Compound  Symmetry  System  lab value  Method  Remark  Result
(010) Mg2Zn3SSe4 surface  Imm2, #44  slab thickness = 8.1 Å  -  GAM  -  E_vac − E_CBM 3.60 eV
(11-20) CsCrTe2 surface  R-3m, #166  slab thickness = 4.1 Å  -  PBEsol+SOC  doubtful: it includes the strain energy of another functional's geometry  surface energy 0.26 J/m2
RuAl6  Cmcm, #63  Fe(Ru), 1 of 4 replaced  -  r²SCAN  -  lattice parameter along the a axis 7.434 angstrom; unit-cell parameter b 6.485 angstrom; length of lattice vector c 8.894 angstrom; mean distance between the dopant and its 10 nearest neighbours 2.526 angstrom; per-atom volume change ΔV/V_0 -1.322 %
Rb2TlBr3  Immm, #71  -  -  MACE-MPA-0 (machine-learned potential)  -  E_f -1.60 eV per atom
KTlTe5  Cm, #8  neutral V(K), 28-atom supercell, referenced to the pure elements  -  HSE06  doubtful: it includes the strain energy of another functional's geometry  formation enthalpy 2.61 eV
ordered Mg0.5Zn0.5O  P4/nmm, #129  -  -  HSE06  -  volume 9.5 A^3/atom
Sr2Pd5P2  P4/mmm, #123  neutral V(Sr) (12-fold site), 36-atom supercell, referenced to the pure elements  -  r2SCAN+D3(BJ)-ATM  -  formation enthalpy 3.35 eV
(010) Sc2GaAlN4 surface  C2/m, #12  slab thickness = 4.6 Å  -  LDA  doubtful: it includes the strain energy of another functional's geometry  surface energy 2.94 J/m2
ZrNiAuAl  -  (10-10) film, about 11 Å thick, with Zn for the outermost Au  -  HSE06  -  work function 3.52 eV
Rh5Cu2  Immm, #71  -  -  r2SCAN+D3(BJ)  -  calculated E_gap 0.00 eV
LiCu3AgZn4  Imm2, #44  -  -  HSE06  -  calculated E_gap 0.00 eV
(110) ordered Hg0.5Zn0.5Se surface  I-42d, #122  slab thickness = 6.3 Å  -  r²SCAN  -  calculated E_gap 1.57 eV
Sc2Pd5Au5  C2/m, #12  Zn(Au) (next to 4 Au, 6 Pd and 2 Sc), 1 of 15 replaced  -  r²SCAN  -  lattice parameter along the a axis 12.29 angstrom; unit-cell parameter b 3.940 angstrom; length of lattice vector c 9.096 angstrom; mean distance between the dopant and its 12 nearest neighbours 2.837 angstrom; per-atom volume change ΔV/V_0 -0.546 %
CoCrP2  P21/m  (010) surface, 6.1 Å film  -  LDA  -  work function 4.79 eV
Pb5Sn3SSe7  Pm, #6  neutral Pb(Se) (site 1 of 7), 32-atom supercell, referenced to the pure elements  -  PBEsol  -  formation enthalpy 2.49 eV
Hf2ZnC  R-3m  neutral Zn vacancy, 28-atom cell  -  r2SCAN-L  -  density of electronic states g(E) within roughly 0.4 eV on either side of the Fermi level 0.415 states/eV per atom
(11-20) tricalcium dinitride surface  P-3m1, #164  slab thickness = 7.7 Å  -  r2SCAN+rVV10  -  surface energy 1.23 J/m2
Zn2VO4  Imma, #74  Al(Zn) (6-fold site), 1 of 8 replaced  -  r²SCAN  -  calculated largest eigenvalue gap in the neighborhood of the Fermi level 0.313 eV; calculated gap between the highest occupied and lowest unoccupied levels 0.000 eV
(101) TlAlPo2 surface  I4/mcm, #140  slab thickness = 8.1 Å  -  HSE06  -  calculated E_gap 1.56 eV
NdCuSi  P63/mmc  -  -  WC  -  net magnetic moment μ 1.11 μB/atom
(110) Sc3Ru2Au surface  P4/mmm, #123  slab thickness = 9.2 Å  -  HISS  doubtful: it includes the strain energy of another functional's geometry  surface energy 2.00 J/m2
Ta2MoN3  P-62m  -  -  r2SCAN-L  -  calculated E_gap 0.00 eV
(101) potassium manganese trichloride surface  P4/mbm, #127  slab thickness = 8.1 Å  -  SCAN+rVV10  not the ground state  valence band maximum below the vacuum level 6.94 eV
(010) NaSnF2Br surface  P21/m, #11  slab thickness = 4.0 Å  -  PET-MAD-S 1.6 (machine-learned potential)  -  surface energy 0.17 J/m2
(100) ZrMnPt2 surface  I4/mmm, #139  slab thickness = 8.0 Å  -  LDA  doubtful: it includes the strain energy of another functional's geometry  surface energy 2.55 J/m2
Rb4Li4SeSTe2  I4mm, #107  -  -  mTASK  -  conduction-band effective mass 0.51 m_0
Fe  R-3m  (0001) surface, 13.5 Å film  Fe (Im-3m): work function 4.48 eV (thermionic emission)  r²SCAN  -  work function 5.21 eV
ScNbP  Pnma, #62  -  -  PBEsol+DMFT  -  maximum long-time d-shell magnetic moment in the paramagnetic phase 0.093 μB; largest instantaneous d-shell magnetic moment 1.722 μB; quasiparticle mass enhancement factor m*/m_b 1.054
TaNbInC  P-6m2, #187  -  -  r²SCAN  -  density of electronic states g(E) within roughly 0.4 eV on either side of the Fermi level 0.402 states/eV per atom
CuNiO2  -  (100)-oriented film, ≈7-Å-thick layer, indices in the ordered crystal's lattice basis  -  r²SCAN  doubtful  work function 4.68 eV
CuGa5Te8  P-42m, #111  -  -  PBEsol  -  calculated gap between the highest occupied and lowest unoccupied levels 0.191 eV; calculated largest eigenvalue gap in the neighborhood of the Fermi level 0.320 eV
(11-20) NaYTl2Cl6 surface  R-3, #148  slab thickness = 11.3 Å  -  rVV10  doubtful: it includes the strain energy of another functional's geometry  surface energy 0.38 J/m2